| Formula | Case | Theory | Remark | Result |
|---|---|---|---|---|
| baddeleyite-type HfO2 | complex of a C-on-O substitution and a Sc-on-Hf substitution, charge +1, spin 1, on the O site with 3 Hf at a mean 2.08 Å, about C1 symmetry, nucleus: O with 4 Hf at 2.11 to 2.26 Å, 2.56 Å from the atom with the most spin | PBEsol on HSE06 geometries | the ground state is unsure; the sign means little, as η is near 1 | ¹⁷O quadrupolar coupling constant CQ -0.96 MHz |
| B4 ZnO | Rh-on-Zn substitution, in its lowest form at each charge | HSE | not checked against measurements | (+2/+1) charge transition level above the VBM at -1.5% hydrostatic volume change 0.726 eV; (+2/+1) charge transition level above the VBM at +1.5% hydrostatic volume change 0.777 eV; Fermi level above EV at which the stable charge state changes between +2 and +1, with -2% biaxial strain in the (001) plane 0.745 eV; Fermi level above EV at which the stable charge state changes between +2 and +1, with +2% biaxial strain in the (001) plane 0.785 eV; CTL (+2/+1) from the valence band edge at -1% strain, [100] uniaxial loading, most favourable orientation 0.757 eV; CTL (+2/+1) from the valence band edge at +1% strain, [100] uniaxial loading, most favourable orientation 0.775 eV |
| Nb 4-atom cluster supported on TiN(111) with a complete O layer occupying the next layer of N sites | lowest form found, unreacted with the surface | GGA-PBEsol | the same calculation in r2SCAN+rVV10 missed its lab check; rests on an intact structure that is metastable against reacting with the surface; the program warned about an electronic state; an idealized termination | binding energy per atom relative to free atoms (positive = bound) 5.92 eV |
| amorphous InGaZnO_x (In/Ga/Zn molar ratio 1/4/1) | O atom (bonded to 3 Ga; 2.84 Å from the defect) at interstitial H (charge +1; as a hydroxyl; nearest metals Ga at 2.4 Å, Zn at 2.5 Å, In at 2.6 Å, In at 2.8 Å and Zn at 3.4 Å) | LAK on r2SCAN geometries | such values missed their lab check; a learned potential made the glass | C_Q(¹⁷O) 5.28 MHz |